Simulation summary

| Formula | System | Theory | Remark | Zr 3d5/2 binding energy (referenced to the vacuum level of the adsorbate-free surface, calibrated to one measured line) [eV] |
|---|---|---|---|---|
| bare (001) surface of monoclinic ZrO₂ | surface Zr atom (bonded to 6 O; 0.9 Å below the adsorbate-free surface's top heavy atom) beside reacted SiMe3Cl (split into C3H9Si (on O) and Cl (on Zr)), adsorption density 0.93 nm⁻² | HSE06 ΔSCF on r2SCAN+rVV10 geometries | its lab check passed, but had no case like this; the surface is metastable, as it has a lower form; its calibration, in a metal, may not carry over; other products may be lower; less sure for a transition metal in a compound | 187.29 |